Computed values

With r²SCAN, we obtain for B2BeC [C2] a density of 2.26 g cm⁻³, an atomization energy per atom of 5.84 eV/atom and a DOS at E_F of 0.136 per eV per atom.

With r²SCAN, we obtain for Cd4BeO5 [P21/c] an average volume per atom of 11.9 Å3/atom.

Calculations on As3Ca2Fe2P [Pm] (double counting: fixed, bands: pbesol, kelvin: 600) with PBEsol+DMFT at 600 K with a fixed double counting, paramagnetic yield a charge gap of the paramagnetic DMFT solution of 0.0 eV, a DMFT mass enhancement of 1.97, a DMFT-calculated electronic heat capacity coefficient per f.u. of 21.4 mJ/(mol K²), a maximum persistent local moment μ_loc (one Cartesian component, paramagnetic DMFT) of 0.88 μ_B and a largest DMFT instantaneous on-site magnetic moment (z component) of 2.02 μ_B.

Calculations on MoO6YZn2 [P2_1/c] with r²SCAN yield a net magnetization of 0.00 μ_B/atom.

With r²SCAN, we obtain for Mn2In2O7 [Fd-3m] an average volume per atom of 10.4 Å3/atom.

Calculations on IrPdS5Zn2 [Pm] with r²SCAN+rVV10 yield a ΔE_f of -0.64 eV/atom.

With r²SCAN+rVV10, we obtain for a (120)-oriented surface of CaPb2Po2SnTe2 [Pmmm] an E_surf of 0.44 J m⁻².

Calculations on CoGa2LiNi4 [R-3m] (double counting: fixed, bands: r2scan, kelvin: 600) with r²SCAN+DMFT at 600 K with a fixed double counting, paramagnetic yield a charge gap of the paramagnetic DMFT solution of 0.0 eV, a maximum persistent local moment μ_loc (one Cartesian component, paramagnetic DMFT) of 1.00 μ_B and a largest DMFT instantaneous on-site magnetic moment (z component) of 1.62 μ_B.

Calculations on Zr3TaS8 [R-3m] with the RPA on a reaction (on r²SCAN's orbitals, with some energies from r²SCAN+rVV10) (remark: from its rivals) yield a V_avg (RPA, vs. Li, lower cutoff 0.05 V) of 1.14 V.

With r²SCAN+rVV10, we obtain for MgP5PtSc3 [P3m1] an average volume per atom of 18.0 Å3/atom.

Calculations on LaMn2 [P4/nmm] with r²SCAN+rVV10 yield a maximum on-site magnetic moment of 3.75 μ_B, a magnetic polarization J of 0.10 T, a magnitude of the spin polarisation of the Fermi-level density of states of 20 % and an energy advantage of parallel spin alignment over the best alternative arrangement of -118 meV per magnetic atom.

With a test of r²SCAN+U's magnetic order (no splitting calculated), we obtain for Ni2O4Zn [I4_1/amd] (remark: not an altermagnet, but too close in energy to one to be ranked) an average altermagnetic spin splitting (HSE06) of 0.000 eV.

With r²SCAN, we obtain for a (31-1)-oriented surface of Bi3Ir3O14RhZr [C2/m] an E_surf of 1.26 J m⁻².

With r²SCAN, we obtain for Ba3NiPd5 [Cm] a ΔE_f of -0.51 eV/atom.

With r²SCAN+rVV10, we obtain for a (110)-oriented surface of GeIn2Te [I-42d] a VBM depth below vacuum of 4.81 eV.

Calculations on NiCoMoS4 [Pmmn] with r²SCAN+rVV10 yield a ΔE_f of -0.67 eV/atom.

Calculations on Cu2AsF [P21] with r²SCAN+rVV10 yield a net magnetization of 0.00 μ_B/atom.

Calculations on Ce2MnSe4 [Pc] with r²SCAN yield a net magnetization of 0.00 μ_B/atom.

Calculations on As5Ba2La2Nb [Pmc2_1] with r²SCAN yield a net magnetization of 0.00 μ_B/atom.

With r²SCAN, we obtain for ZnMnO2 [P3m1] an average volume per atom of 12.4 Å3/atom.

With r²SCAN, we obtain for Ba3Bi2Se6 [R-3m] (no spin) a ΔE_f of -1.44 eV/atom.

Calculations on CrP4 [P21/c] with r²SCAN+rVV10 yield a density of 3.65 g cm⁻³, an atomization energy per atom of 3.88 eV/atom and a DOS at E_F of 0.499 per eV per atom.

Calculations on CuIr2O5 [Cmmm] with r²SCAN yield a ΔE_f of -0.83 eV/atom.

Calculations on magnesium silicon nitride (MgSiN2) [R-3m] with GGA-PBEsol yield a net magnetization of 0.00 μ_B/atom.

With r²SCAN+rVV10, we obtain for Be2AlPN4 [Pc] a density of 3.26 g cm⁻³ and an atomization energy per atom of 5.63 eV/atom.

Calculations on SnMoSe5 [Pca21] with r²SCAN+rVV10 yield an average volume per atom of 24.7 Å3/atom.

With r²SCAN, we obtain for F15H2K4NOTi2 [P1] a bulk modulus B_0 of 15 GPa.

With r²SCAN+U, we obtain for Ac2Cu2O5 [Pbam] an average volume per atom of 13.5 Å3/atom.

Calculations on Fe3O12Sc5 [P31m] with HSE yield a calculated minimum direct band gap of 3.07 eV.

Calculations on CrFeTe5 [Pnnm] with r²SCAN+rVV10 yield an average volume per atom of 26.2 Å3/atom.

Calculations on KTe6Tl8Y [I4/m] with r²SCAN+rVV10 yield an average volume per atom of 32.7 Å3/atom.

Calculations on strontium dicarbide (SrC2) [P-6m2] with GGA-PBEsol yield a net magnetization of 0.00 μ_B/atom.